Computed values

Crystal  Space group  System  measured  Method  Remark  Ionization energy [eV]
tetragonal CuIn2AsTe2  No. 119  (100) surface, slab thickness = 4.4 Å  -  PBEsol  -  4.41
α-cristobalite SiO2  No. 92  (001) surface, slab thickness = 12.3 Å  SiO2 (amorphous): ionisation energy 9.4 eV  N12-SX  -  9.22
tetragonal Cs2PdH4  No. 136  (100) surface, slab thickness = 15.3 Å  -  WC  -  4.03
Zn6Se5Te  P31m  (10-10) surface, 12.1 Å film  -  OFR2  -  5.63
Cs2Al2P2S  C2/m  (010) surface, 7.9 Å film  -  TASK  -  3.83
tetragonal In2TeS4  No. 87  (100) surface, slab thickness = 14.5 Å  -  SCAN  -  6.28
CsZnInP2  C2/m  (010) surface, 8.3 Å film  -  r²SCAN  -  3.79
monoclinic BaAg2SiS2Te2  No. 5  (100) surface, slab thickness = 10.7 Å  -  r²SCAN  -  5.35
MgCdZnSe3  P63mc  (10-10) surface, 3.6 Å film  -  r²SCAN  -  5.87
Sb2Te3  P-3m1  sheet, 1 layer  -  optB88-vdW  -  5.27
CoCl3  -  point defect V_Cl⁰ in a sheet, 32-site supercell  -  r²SCAN  doubtful  6.89
tetragonal Ba2InO3Br  No. 129  (100) surface, slab thickness = 6.4 Å  -  HSE06  -  5.17
orthorhombic Rb2TlBr3  No. 71  (100) surface, slab thickness = 9.5 Å  -  PBEsol  -  5.04
orthorhombic GaSeF  No. 58  2D form, 1 monolayer  -  rev-vdW-DF2  -  7.72
rhombohedral PtSe2  No. 166  2D form, N = 2 layers  -  optB88-vdW  -  5.44
Rb2K2BeAs2  -  (11-20) slab, roughly 8 angstroms thick, using the ordered phase's crystallographic axes, outermost beryllium atoms replaced by magnesium  -  SOGGA  -  2.89
ZrSnS4  -  sheet  -  r²SCAN  -  6.94
AsP5  -  point defect Sb_P (site 2 of 5) in a sheet, 1 of 25 replaced  -  TASK  doubtful  5.15
triclinic Cs2ThH2S4  No. 2  (110) surface, slab thickness = 13.1 Å  -  r²SCAN  -  4.90
monoclinic CdZn2Se3  No. 9  (010) surface, slab thickness = 6.1 Å  -  mBEEF  -  6.02
zincblende InP  -  (110) surface, slab thickness = 6.2 Å  ionisation energy 5.69 eV (zincblende, (110) face, 300 K, photoemission)  HSE06  -  5.62
Ca6Sn2O  P-3m1  (10-10) surface, 11.9 Å film  -  HSE06  -  3.72
alpha-Rb2Te  Pnma  (001) surface, 10.9 Å film  Rb2Te (phase not stated): ionisation energy 3.7 eV (photoemission threshold)  BEEF-vdW  -  3.44
ScInS2  P63/mmc  (11-20) surface, 9.2 Å film  -  AM05  -  3.99
rhombohedral ZrSn2Se6  No. 148  2D form, N = 3 layers  -  r²SCAN+D3(BJ)  -  6.36
triclinic ZnBi2F12  No. 2  2D form, 1 monolayer  -  r²SCAN+D3(BJ)  -  10.90
CaMg2P2O8  P-3  (10-11) surface, 11.5 Å film  -  BEEF-vdW  -  6.91
orthorhombic SnZrS3  No. 62  (010) surface, slab thickness = 3.7 Å  -  r²SCAN+D3(BJ)  -  6.43
VPO5  -  2D form  -  r²SCAN+D3(BJ)  -  8.05
trigonal MgCdSSe  No. 156  (11-20) surface, slab thickness = 6.3 Å  -  PBEsol  -  6.13
rhombohedral Mg2Cd3S4Se  No. 160  (11-20) surface, slab thickness = 6.2 Å  -  HSE12s  -  6.57
orthorhombic K5H4F  No. 71  (100) surface, slab thickness = 5.9 Å  -  HISS  -  4.39